DFT results

According to PBEsol on rescaled r2SCAN geometries (VASP), V_Sb at the (111) ISF in AlSb in F-43m (charge +1) (remark: not checked against measurements; the reference site may not be converged; a lower structure may be missing; uncertain by about 0.005 eV from the potential step across the fault) has a dopant segregation energy at the site closest to the fault plane, taken from the side of the polar fault with the lower dopant energy, negative values meaning segregation is favored of -0.074 eV and a dopant segregation energy at the most favorable site near the fault, taken from the side of the polar fault with the lower dopant energy, negative values meaning segregation is favored of -0.119 eV.
At the PBEsol on r2SCAN geometries level, Sn_Ir at the (111) CTB in Ir in Fm-3m (remark: not checked against measurements) shows a ΔE_seg (site adjacent to the fault plane, nearest position, negative = segregation favored) of -0.104 eV and a segregation energy at the lowest-energy site near the fault (negative = bound) of -0.095 eV.
At the PBEsol on rescaled r2SCAN geometries (VASP) level, V_P at the (111) ISF in GaP in F-43m (charge +1) (remark: not checked against measurements; a lower structure may be missing; uncertain by about 0.005 eV from the potential step across the fault) shows a dopant segregation energy at the site closest to the fault plane, taken from the side of the polar fault with the lower dopant energy, negative values meaning segregation is favored of -0.079 eV.
At the HSE06 on r2SCAN geometries (VASP) level, a substitutional bismuth atom occupying the silicon site at the (0001) stacking fault of type I3 (T2) in Si in P63/mmc (charge +1) (remark: not checked against measurements) shows a ΔE_seg (site adjacent to the fault plane, nearest position, negative = segregation favored) of -0.013 eV.
At the HSE06 on r2SCAN geometries level, substitutional Te on the N site at the (10-10) IDB* in GaN in P63mc (charge +1) (remark: not checked against measurements) shows a ΔE_seg (site adjacent to the fault plane, nearest position, negative = segregation favored) of 0.150 eV and a segregation energy at the lowest-energy site near the fault (negative = bound) of -0.102 eV.
At the rev-vdW-DF2 level, substitutional Sn at the Ta site 1.2 Å below the Si-terminated TaSi2(10-12) surface (Sn relaxes off the site) (remark: this method missed its lab check on pure metals; reference state: metastable, as a structure with a displaced host atom lies lower) shows an E_seg (vs. equivalent site 4.2 Å deep, negative when this site is preferred) of -3.29 eV.
According to PBEsol on rescaled r2SCAN geometries (VASP), the Ge_C substitutional defect at a (0001) double Shockley SF (DSSF) with (6,2) stacking in SiC in P63mc (4H polytype, Zhdanov numbers counted towards the Si face, charge 0) (remark: not checked against measurements) has an E_seg (site nearest the SF plane vs. bulk k site, negative = bound) of 0.027 eV and a segregation energy at the most favorable site near the fault (relative to the bulk cubic site, negative if bound) of 0.015 eV.
At the r²SCAN level, nitrogen interstitial at the I2 intrinsic stacking fault on the (0001) plane in Ru in P63/mmc (remark: not checked against measurements) shows a defect–fault interaction energy at the energetically preferred fault site, negative if attractive of -1.793 eV.
According to r²SCAN, Mo-site Co at a (110) planar stacking fault (SF) in MoSi2 in I4/mmm (with a shift of 1/4[1-11]) (remark: not checked against measurements) has a ΔE_seg (site adjacent to the fault plane, nearest position, negative = segregation favored) of 0.324 eV and a segregation energy at the lowest-energy site near the fault (negative = bound) of -0.024 eV.
At the PBEsol on rescaled r2SCAN geometries (VASP) level, substitutional B on the Ge site at the (111) intrinsic stacking fault in Ge in Fd-3m (charge -1) (remark: not checked against measurements) shows a ΔE_seg (site adjacent to the fault plane, nearest position, negative = segregation favored) of 0.075 eV and a segregation energy at the lowest-energy site near the fault (negative = bound) of 0.014 eV.
According to HSE06 on r2SCAN geometries (VASP), interstitial Na at the extrinsic stacking fault on (111) in GaAs in F-43m (charge +1) (remark: not checked against measurements; uncertain by about 0.005 eV from the potential step across the fault) has a ΔE_seg (most stable site in or adjacent to the polar fault vs. the side where the guest is lower in energy, < 0 if bound) of -0.443 eV.
At the PBEsol on r2SCAN geometries level, Ag replacing Al at the peak of the γ-surface path for a 1/6[11-2] displacement on (111) in Al in Fm-3m (remark: not checked against measurements) shows a ΔE_seg (site adjacent to the fault plane, nearest position, negative = segregation favored) of -0.003 eV.